- amorphous SiO2 with 4.1 OH per nm², band of the Si-O stretch of OH bonded to Si (mixed with the motion of the slab's own bonds; the higher in wavenumber of 2 such; one mode per cell) at the reacting site before the step O-H* + SiMe3Cl → O-SiMe2Cl* + CH4, 1.5 nm² cell: DFT-PBEsol (remark: not checked against measurements; one small patch, and a learned potential made the glass; rough, from few k-points) absolute IR intensity A per cell (E ∥ surface, both directions summed) 29 km/mol
- β-Si₃N₄(0001) surface terminated with 6.0 NH₂ and 6.0 NH per nm², band of the Si-N stretch of NH2 bonded to Si (mixed with the motion of the slab's own bonds; one mode per cell) at the reacting site before the step N-H* + SiMe3Cl → N-SiMe2Cl* + CH4, 1.5 nm² cell: HSE06-D3(BJ) (remark: not checked against measurements) IR intensity per cell with the field normal to the surface 24 km/mol